{"formula": "low-density amorphous structure of InGaZnO4 at 4.75 grams per cubic centimetre", "case": "O atom (bonded to 1 In, 1 Ga and 1 Zn; 3.32 Å from the defect) at interstitial H (charge +1; as a hydroxyl; nearest metals Ga at 2.2 Å, Zn at 2.3 Å, Zn at 2.4 Å, In at 3.1 Å and Ga at 3.1 Å)", "xc": "LAK on r²SCAN geometries", "remark": "such values missed their lab check; a learned potential made the glass; includes a lasting rearrangement of the glass", "¹⁷O quadrupole coupling constant (C_Q) [MHz]": 4.83}